Calculated properties

r²SCAN gives C3Hf2Zr [P-3m1, #164] a plasma frequency of 3.52 eV, a rms Fermi velocity of 7.06 ×10⁵ m/s, a resistivity times mean free path of 29.3 ×10⁻¹⁶ Ω m², a lowest plasma frequency of 3.49 eV, a highest plasma frequency of 3.53 eV and a resistivity times mean free path along best axis of 29.1 ×10⁻¹⁶ Ω m². r²SCAN predicts that Co3NiPt4 [I4/mmm, #139] has a plasma frequency of 6.13 eV, a rms Fermi velocity of 5.01 ×10⁵ m/s, a resistivity times mean free path of 8.35 ×10⁻¹⁶ Ω m², a lowest plasma frequency of 5.39 eV, a highest plasma frequency of 6.47 eV and a resistivity times mean free path along best axis of 7.46 ×10⁻¹⁶ Ω m².